Simulation summary

* one Nb atom replacing one Si atom 4.6 Å under the Si-terminated (111) face of NiSi₂: RPBE on rescaled rev-vdW-DF2 geometries (remark: the same calculation in rev-vdW-DF2 missed its lab check on pure metals) ΔE_sub (Nb from Nb(s), Si to Si(s)) 0.60 eV
* single W-for-Mo substitution 5.0 Å under the terminating Si plane of tetragonal MoSi₂(112): rev-vdW-DF2 (remark: this method missed its lab check on pure metals) ΔE_sub (W from W(s), Mo to Mo(s)) 0.46 eV
* substitutional O at the Si site 3.4 Å below the Si/Ti-terminated TiSi(210) surface, axes b < c < a, O relaxes off the site: BEEF-vdW on rescaled rev-vdW-DF2 geometries (remark: the same calculation in rev-vdW-DF2 missed its lab check on pure metals) reaction energy for substituting O for Si, consuming H₂O(g) and releasing H₂(g) and Si(s) 0.40 eV, impurity segregation energy, E(this site) − E(same site type 5.0 Å deep) -0.36 eV
* substitutional Br impurity at a lattice site 4.7 Å beneath the (111) surface of Al: rev-vdW-DF2 (remark: this method missed its lab check on pure metals) substitution energy ΔE_sub (Br source: HBr gas minus 0.5 H₂, Al sink: solid Al) 1.67 eV
* Ge in place of one Nb atom 4.1 Å below the Si-terminated NbSi2(10-12) surface: RPBE on rescaled rev-vdW-DF2 geometries (remark: the same calculation in rev-vdW-DF2 missed its lab check on pure metals) ΔE_sub (Ge from Ge(s), Nb to Nb(s)) 4.31 eV
* In in place of one Ru atom 4.2 Å below the Ru(0001) surface: r2SCAN+rVV10 on rescaled rev-vdW-DF2 geometries (remark: the same calculation in rev-vdW-DF2 missed its lab check on pure metals) substitutional incorporation energy (In source: gaseous InH₃ minus 3/2 H₂, Ru sink: crystalline Ru) -1.11 eV
* one gallium atom incorporated on the tantalum sublattice of TaSi₂ at 3.3 Å below the silicon-terminated (10-12) face: r2SCAN+rVV10 on rescaled rev-vdW-DF2 geometries (remark: the same calculation in rev-vdW-DF2 missed its lab check on pure metals) substitutional incorporation energy (Ga source: gaseous GaH₃ minus 3/2 H₂, Ta sink: crystalline Ta) 2.17 eV, impurity segregation energy, E(this site) − E(same site type 4.2 Å deep) -0.54 eV
* stepped Ir(211) with one top-plane Ir atom replaced by Pt: rev-vdW-DF2 (remark: this method missed its lab check on pure metals) ΔE_sub (Pt from Pt(s), Ir to Ir(s)) -0.60 eV, impurity segregation energy, E(this site) − E(same site type 4.6 Å deep) -0.85 eV
* substitutional Ru at the Al site 2.5 Å below the Al/Sc-terminated Al₃Sc(111) surface: rev-vdW-DF2 (remark: this method missed its lab check on pure metals) ΔE_sub (Ru from Ru(s), Al to Al(s)) -0.03 eV, impurity segregation energy, E(this site) − E(same site type 4.9 Å deep) 0.05 eV
* one copper atom incorporated on the iridium sublattice of IrSi at 3.5 Å below the silicon-terminated (011) face, axis convention b < a < c: RPBE on rescaled rev-vdW-DF2 geometries (remark: the same calculation in rev-vdW-DF2 missed its lab check on pure metals) ΔE_sub (Cu from Cu(s), Ir to Ir(s)) 0.72 eV
* substitutional Mo impurity at a lattice site 4.1 Å beneath the (111) surface of Cu: RPBE on rescaled rev-vdW-DF2 geometries (remark: the same calculation in rev-vdW-DF2 missed its lab check on pure metals) ΔE_sub (Mo from Mo(s), Cu to Cu(s)) 1.80 eV
* W in place of one Si atom 4.2 Å below the Si-terminated MnP-type RhSi(011) surface, axes b < a < c: r2SCAN+rVV10 on rescaled rev-vdW-DF2 geometries (remark: the same calculation in rev-vdW-DF2 missed its lab check on pure metals; a whole plane shifted sideways, so it may depend on the slab's size) ΔE_sub (W from W(s), Si to Si(s)) 3.63 eV
* Hf in place of one Ti atom 4.5 Å below the Ti(0001) surface: rev-vdW-DF2 (remark: this method missed its lab check on pure metals; magnetic, but relaxed without spin) ΔE_sub (Hf from Hf(s), Ti to Ti(s)) 0.12 eV
* Ta in place of one Co atom 0.9 Å below the Co/Si-terminated CoSi(100) surface: RPBE on rescaled rev-vdW-DF2 geometries (remark: the same calculation in rev-vdW-DF2 missed its lab check on pure metals; the clean slab may be magnetic) formation energy of substitutional Ta on the Co site, referenced to solid Ta and ferromagnetic solid Co 0.97 eV
* one zinc atom incorporated on the silicon sublattice of ScSi at 0.4 Å below the scandium-terminated (010) face, axes c < a < b: r2SCAN+rVV10 on rescaled rev-vdW-DF2 geometries (remark: the same calculation in rev-vdW-DF2 missed its lab check on pure metals) ΔE_sub (Zn from Zn(s), Si to Si(s)) 0.73 eV
* W in place of one Si atom 0.6 Å below the Si-terminated C54-TiSi2(111) surface, axes a < b < c: rev-vdW-DF2 (remark: this method missed its lab check on pure metals; the clean surface is partly reconstructed) ΔE_sub (W from W(s), Si to Si(s)) 2.65 eV, impurity segregation energy, E(this site) − E(same site type 4.4 Å deep) 0.70 eV